First-principles data

Compound, Theory, Remark, Log10 of an upper bound on the high-pressure rate constant in s⁻¹ (200 °C), Log10 of an upper bound on the high-pressure rate constant in s⁻¹ (300 °C), Log10 of an upper bound on the high-pressure rate constant in s⁻¹ (400 °C)
gas-phase reaction SiMe3(SH) → SiMe3 + SH, a collision-limit estimate on r2SCAN-D4//PBE0-D3(BJ), not checked against measurements, -24.2, -17.0, -11.9
gas-phase reaction PtMe2(PMe3)2 → PtMe(PMe3)2 + Me, a collision-limit estimate on PBE0-D3(BJ), not checked against measurements, -10.4, -5.1, -1.4